Simulation summary

- diamond cubic Si (Fd-3m), Sb on Si's site next to Se on Si's site, in its lowest form at each charge: DD-r2SCAN ε(0/+1) − E$_{v}$ 0.92 eV, pressure derivative of the (+1/0) level position above the valence-band maximum -6 meV/GPa, linear pressure coefficient of E$_{CBM}$ − ε(+1/0) -11 meV/GPa
- clean Cu(110) surface, N atom (in H3N2; bonded to H and N, and to 2 Cu of the surface) of the adsorbed product of the step N2H4 → NHNH2* + H* (N2H4 dissociates at a bond to H), θ = 0.93 nm⁻²: r2SCAN ΔSCF on r2SCAN+rVV10 geometries (remark: the product may have lower forms) N 1s binding energy (referenced to the Fermi level, calibrated to one measured line) 398.77 eV
- heavily doped InGaZnO$_{4}$ (R3m) in which 1.4×10²¹ phosphorus atoms per cm³ replace 11.1% of the indium atoms, crystalline, Ga and Zn in distinct layers, ordered neutral dopants, lattice constants fixed at pristine r2SCAN values, dopant site symmetry m, SOC neglected: TASK on r2SCAN geometries (remark: not checked against measurements; another form is close in energy, and other methods may prefer it) doped-to-undoped conduction band velocity ratio at the filling level for one electron per dopant, corrected for supercell band folding 0.93, spectral weight of the unfolded conduction band at the hypothetical E$_{F}$ for n = N$_{dopant}$ 87 %, P character of the CB (at E$_{F}$ for 1 e⁻ per dopant) 1.6 %, CB weight on replaced host atom (undoped, at E$_{F}$ for n = N$_{dopant}$) 2.8 %
- tetragonal Ta$_{4}$N$_{3}$ (I4/mmm), substitutional niobium on the tantalum site, vacancy-ordered rock-salt structure, lowest-energy inequivalent site: r²SCAN Bader charge on Nb 1.38 e, local magnetic moment on Nb 0 μ_B, defect relaxation volume 0.3 Å^3, minimum Nb-N distance 2.22 Å
- the reactant complex of the gas-phase protolysis Sc(MeCp)3 + HCOOH → Sc(HCOO)(MeCp)2 + MeCpH, singlet; MeCpH: 1-methylcyclopentadiene: PBE0-D3(BJ)//ωB97X-D3(BJ) (remark: not checked against measurements) ΔH_298 with respect to the isolated reactants -63.3 kJ/mol
- bare Pt(111) surface, ordered monolayer of the phosphonic acid C7H9O3P (R-PO(OH)2 → RPO3H* + ½ H2, R = benzyl), molecules packed at 5 per nm², 2 to a cell: rev-vdW-DF2 (remark: this kind of calculation missed its lab check; such tilts were far too large) average chain tilt angle with respect to the surface normal 26 degrees
- the aqueous reaction HCl + AlCl2(PH2)(H2O) → PH3 + AlCl3(H2O), undissociated molecules at 1 mol/L in pure water, no explicit solvent: ωB97M-V/C-PCM//B3LYP-D4 (remark: checked against only a few measurements) ΔG$_{rxn}$ at 25 °C -114.7 kJ/mol
- nitrided SiO2 on Si0.75Ge0.25(110) strained to Si, Si atom (bonded to 2 Si at 2.35 to 2.37 Å and 1 Ge at 2.42 Å; 0.0 Å from the defect's centre; 0.6 Å into the Si0.75Ge0.25 from the interface) at a Si dangling bond (backed by two Si and one Ge) (charge -1; 0.6 Å into the Si0.75Ge0.25 from the interface) in a stack: r2SCAN ΔSCF on HSE06 geometries (remark: atoms' shifts narrowly missed their lab check; one small model of the interface; the frozen core made Si's shifts 12% too large in test molecules) Si 2p binding energy minus its average over interior sites of the Si$_{0.75}$Ge$_{0.25}$ without the defect -1.37 eV
- an O vacancy near the interface of SiO2 on relaxed Si0.25Ge0.75(001), 4.0 Å into the amorphous SiO2 from interface 1, at a site bonded to 2 Si: HSE (remark: one site in one model; one charge is only metastable; not converged with the cell's size; this method missed its lab check) ε(+2/+1) − E$_{VBM}$, Si$_{0.25}$Ge$_{0.75}$ -0.78 eV, distance below the Si$_{0.25}$Ge$_{0.75}$ CBM of the Fermi level at which charge states +2 and +1 have equal formation energy 1.61 eV, (+2/+1) charge transition level above the a-SiO$_{2}$ VBM 3.58 eV, conduction band minimum of amorphous SiO$_{2}$ minus the (+2/+1) charge transition level 3.90 eV, ε(+2/0) − E$_{VBM}$, Si$_{0.25}$Ge$_{0.75}$ -1.79 eV, distance below the Si$_{0.25}$Ge$_{0.75}$ CBM of the Fermi level at which charge states +2 and 0 have equal formation energy 2.62 eV
- a-In-Ga-Sn-O (In:Ga:Sn = 1:1:1) containing an H_i defect, site-averaged value: HSE06 (relaxed in HSE06) (remark: a learned potential made the glass; probably too shallow; leaves out levels buried in the valence band, so may be too shallow) occupied Kohn-Sham level of H relative to the CBM, charge state -1 -1.90 eV
- polar orthorhombic (Pca21) HfO$_{2}$ with Ce on 12.5% of the cation sites, (111) film, ε$_{xx}$ = ε$_{yy}$ = 0%, single SQS cell (Hf$_{28}$Ce$_{4}$O$_{64}$), lowest unconstrained switching pathway found, 32 f.u. switched: r2SCAN+rVV10 (remark: not checked against measurements) polarization switching barrier 56.1 meV per formula unit
- antiparallel bilayer of H-WTe2 on GaS midway between AbbA BaB and AbbA CbC stacking, stacking listed bottom to top, anions in uppercase, layers strained to a common in-plane lattice constant: r2SCAN+rVV10 (remark: not checked against measurements) E − E(AbbA BaB) 20.47 meV per unit cell, vdW gap d$_{vdW}$ (atomic plane to atomic plane) 3.541 Å, potential step ΔV (upper minus lower vacuum) -16.8 mV
- dissociation of adsorbed (CH3)2NNH2 to adsorbed CH3N(CH2)NH2 and H on Ru(0001) with 2.5 preadsorbed acetylacetonate ligands per nm², 1.59 nm² cell, acac: acetylacetonate: rev-vdW-DF2 (remark: this method missed its lab check on clean surfaces' barriers; any barrier to entering the layer is left out) saddle-point energy with respect to the gaseous reactant -0.62 eV
- a shorted capacitor of tetragonal (P4mm) PbTiO3 (001) between RuO2-ended SrRuO3(001) electrodes, 17 cation planes thick, ending in PbO, cubic perovskite SrRuO3 strained to fit the film, abrupt single-domain model, with La in place of all the outermost cations at its top interface, polarized away from the top interface, reached by spontaneous reversal from the opposite polarity, planes counted from the interface that the polarization points away from: r2SCAN+rVV10 (remark: not checked against measurements) electronic density of states D(E$_{F}$) in cation layer 1 0.10 per eV per cation, electronic density of states D(E$_{F}$) in cation layer 2 0.0091 per eV per cation, electronic density of states D(E$_{F}$) in cation layer 3 0.00072 per eV per cation, electronic density of states D(E$_{F}$) in cation layer 4 0.00015 per eV per cation, electronic density of states D(E$_{F}$) in cation layer 5 1.4e-05 per eV per cation, electronic density of states D(E$_{F}$) in cation layer 6 6.2e-06 per eV per cation
- polar orthorhombic (Pca21) Hf$_{0.5}$Zr$_{0.5}$O$_{2}$ with Ga on 12.5% of the cation sites and compensating vacancies on 3.12% of the O sites, (111) film, 0% biaxial strain, Hf$_{14}$Zr$_{14}$Ga$_{4}$O$_{62}$ SQS cell, homogeneous polarization switching via Pbcm with O crossing the cation planes: DFT-LDA (remark: not checked against measurements; includes an atom's hop to another site) polarization switching barrier 131.4 meV per formula unit, E$_{reversed}$ − E$_{initial}$ (dopants fixed in place) 18.3 meV per formula unit, spontaneous polarization P$_{s}$ (half the switched charge along c) 75.5 μC/cm2
- hexagonal La$_{2}$O$_{3}$, germanium–germanium complex (Ge$_\text{La}$–Ge$_\text{La}$), ground-state configuration in each charge state: r²SCAN (remark: its two charges lie on unlike sites or axes; not checked against measurements) ε(-2/0) − E$_{v}$ 2.86 eV, pressure derivative of the (0/-2) level position above the valence-band maximum 48 meV/GPa, linear pressure coefficient of E$_{CBM}$ − ε(0/-2) -46 meV/GPa
- AlMeCl2 adsorbed on bare monoclinic HfO2(-111), non-dissociative adsorption, θ = 0.76 nm⁻²: r2SCAN+rVV10 shortest Cl-Hf bond length between adsorbate and surface 2.72 Å, shortest Al-O bond length between adsorbate and surface 1.75 Å, largest Al-Cl bond length change, adsorbed minus free molecule 0.157 Å, largest Al-C bond length change, adsorbed minus free molecule 0.008 Å, largest C-H bond length change, adsorbed minus free molecule 0.004 Å
- Pt2Al3 (P-3m1), free-standing 0.98 nm diameter [2-1-10] nanowire, 20 atoms per repeat, as Al12Pt8, 300 K, current along the wire: PBEsol on rescaled r2SCAN geometries (remark: not checked against measurements; partly reconstructed from the ideal cut) conductance in the ballistic limit (Fermi energy shifted by -0.2 eV) 6.57 G₀, conductance in the ballistic limit (Fermi energy shifted by -0.1 eV) 8.45 G₀, conductance in the ballistic limit (Fermi energy shifted by +0.1 eV) 5.82 G₀, conductance in the ballistic limit (Fermi energy shifted by +0.2 eV) 5.92 G₀
- zinc-blende Si$_{0.5}$Ge$_{0.5}$, interstitial vanadium, an ordered alloy, charge +2, spin 3/2, about Td symmetry, nucleus: Si with 4 Ge at 2.39 to 2.47 Å and 1 V at 2.51 Å, 2.51 Å from the atom with the most spin, mean of 4 alike: DD-PBE0 on HSE06 geometries (remark: the isotropic part lacks core polarization) isotropic part of the ²⁹Si hyperfine tensor 12.8 MHz, axial spin-dipolar term b of the ²⁹Si A-tensor (A∥ = a$_{iso}$ + 2b) 0.02 MHz
- bare Mo(110), surface Mo atom (bonded to 10 Mo, and to N of the adsorbate; 0.1 Å above the adsorbate-free surface's top heavy atom) beside intact adsorbed SiH2(NMe2)2, coverage 0.89 per nm²: r2SCAN+rVV10 lower end of the Mo–Mo bond-length range 2.67 Å, longest Mo–Mo bond length 3.24 Å, r(Mo_surf–N_ads) 2.33 Å
- bare Ta(110), C atom (in C14H17Ru; bonded to H, 2 C and Ru, and to Ta of the surface) of reacted Ru(EtCp)2 (split into C14H17Ru (on Ta) and H (on Ta)), coverage 0.81 per nm²: RPBE ΔSCF on r2SCAN+rVV10 geometries (remark: its lab check passed, but had no case like this; other products may be lower) C 1s binding energy (referenced to the Fermi level, calibrated to one measured line) 284.70 eV
- In-Ga-Zn oxide (amorphous, 1:2:1 metal atomic ratio), Zn atom (bonded to 5 O at 1.96 to 2.39 Å), defect-free, melt-quenched sample 5: LAK on r2SCAN geometries (remark: such values missed their lab check; a learned potential made the glass) ⁶⁷Zn NMR quadrupolar coupling parameter C_Q -18.2 MHz
- Si2N2O (Cmc21), B on Si's site next to a vacancy of O, in its lowest form at each charge: r²SCAN (remark: the supercell may bias an open shell's anisotropy; not checked against measurements) dE_f/dε for biaxial strain in the (001) plane, tension positive, q = 0 17 meV/%, strain derivative of the defect formation energy under uniaxial tension along [100], charge state 0 -16 meV/%
- amorphous In-Ga-Zn oxide (In:Ga:Zn = 2:1:3), O atom (bonded to 2 In and 2 Zn; 2.92 Å from the defect) at an O vacancy holding one H (charge -1; as H on metal; the missing O was bonded to 1 In and 3 Zn; nearest metals Zn at 2.0 Å, Zn at 2.2 Å, In at 2.2 Å, Zn at 2.4 Å and Zn at 3.2 Å): HSE06 on r2SCAN geometries (remark: such values missed their lab check; a learned potential made the glass; it may ionize in a larger cell; metals trap two of the electrons, and in HSE06 such forms are almost never as stable as charge +1; the sign means little, as η is near 1) oxygen-17 quadrupolar coupling C_Q 2.56 MHz